First-principles data

| crystal | symmetry | system | functional | result | measured |
|---|---|---|---|---|---|
| YAlO3 | R32 | -1% uniaxial strain along [0001] | PBEsol | lattice constant a 5.349 Å; lattice constant c 13.63 Å; density 4.835 g/cm³; mean distance to the nearest neighbour 2.004 Å; shortest distance from O to its first shell of neighbours 1.966 Å; longest distance from O to its first shell of neighbours 2.132 Å | unstrained YAlO3 (perovskite, Pnma): density 5.35 g/cm³ (from unit-cell volume) |
| Co4NiSi10 | Immm | pressure: 4 GPa | r²SCAN | lattice constant a 3.737 Å; lattice constant b 5.281 Å; lattice constant c 18.70 Å; density 5.176 g/cm³; mean distance to the nearest neighbour 2.276 Å; shortest distance from Si to its first shell of neighbours 2.267 Å | - |
| MnFePd3Ni3 | P-4m2 | +1% equibiaxial strain in (001) | PBEsol | lattice constant a 3.716 Å; lattice constant c 7.319 Å; density 9.961 g/cm³; mean distance to the nearest neighbour 2.552 Å; shortest distance from Pd to its first shell of neighbours 2.540 Å; longest distance from Pd to its first shell of neighbours 2.697 Å | - |
| Rh5B4 | P63/mmc | - | r²SCAN | lattice constant a 3.322 Å; lattice constant c 20.32 Å; density 9.542 g/cm³; mean distance to the nearest neighbour 2.125 Å; shortest distance from Rh to its first shell of neighbours 2.071 Å; longest distance from Rh to its first shell of neighbours 2.291 Å | a = 3.306, c = 20.394 Å (hexagonal), density 9.6 g/cm³ (hexagonal, theoretical density from lattice) |
| Au3Cu3Sn2 | P-6m2 | -1% equibiaxial strain in (0001) | r²SCAN | lattice constant a 6.062 Å; lattice constant c 4.235 Å; density 12.55 g/cm³; mean distance to the nearest neighbour 2.734 Å; shortest distance from Cu to its first shell of neighbours 2.720 Å; longest distance from Cu to its first shell of neighbours 3.054 Å | - |
| Be2RuPt | P4/mmm | pressure: 2 GPa | PBEsol | lattice constant a 2.765 Å; lattice constant c 5.603 Å; density 12.18 g/cm³; mean distance to the nearest neighbour 2.391 Å; shortest distance from Ru to its first shell of neighbours 2.377 Å; longest distance from Ru to its first shell of neighbours 2.377 Å | - |
| Y3Sc2GaN6 | P3m1 | -0.8% biaxial strain in the (11-20) plane | PBEsol | lattice constant a 3.278 Å; lattice constant c 15.75 Å; density 5.744 g/cm³; mean distance to the nearest neighbour 2.280 Å; shortest distance from N to its first shell of neighbours 2.180 Å; longest distance from N to its first shell of neighbours 2.386 Å | - |
| ScIn4AlN6 | Cm | ε_[100] = -1%, uniaxial | PBE | lattice constant a 12.65 Å; lattice constant b 3.493 Å; lattice constant c 8.280 Å; density 5.770 g/cm³; mean distance to the nearest neighbour 2.065 Å; shortest distance from Al to its first shell of neighbours 1.917 Å | - |